With r2SCAN, we obtain for VCoGe [F-43m] a calculated smallest direct gap of 1.623 eV.
Calculations on orthorhombic Lu1 O3 Y1 [Pnma] with DD-PBE0 yield a calculated smallest direct gap of 6.732 eV.
With HSE03, we obtain for RbCu3SSe [P3m1] a calculated smallest direct gap of 2.702 eV and a hole mass (harmonic mean over directions) of 0.741 m_e.
With revM11, we obtain for orthorhombic Cu1 In1 S1 Te1 [I2₁2₁2₁] a calculated smallest direct gap of 5.136 eV.
Calculations on rhombohedral Ag1 Ge1 P1 [R3m] with HSE06 yield a calculated smallest direct gap of 1.912 eV.
Calculations on CsRbLi4Br6 [C2/m] (on the lattice of CsRbLi4Cl6) with HSE06 yield a calculated smallest direct gap of 5.954 eV.
Calculations on monoclinic ordered In₀.₅Ga₀.₅As₀.₂₅Sb₀.₂₅P₀.₅ [Pm] (at a pressure of 1 GPa) with HISS yield a calculated smallest direct gap of 1.110 eV.
Calculations on InB4NAs4 [R3m] with HSE06 yield a calculated smallest direct gap of 1.004 eV.
Calculations on monoclinic In1 Lu1 Se2 [Cm] with r²SCAN0 yield a calculated smallest direct gap of 3.197 eV.
Calculations on orthorhombic Hf1 O8 Si1 Sn2 [Cmm2] with HSE06 yield a calculated smallest direct gap of 3.874 eV.
Calculations on BaCdSe2O6 [R-3] with rev-vdW-DF2 yield a calculated smallest direct gap of 4.116 eV.
With PBE0, we obtain for CuCdGaS3 [Cm] (+1.5% biaxial strain in the (001) plane) a calculated smallest direct gap of 2.072 eV.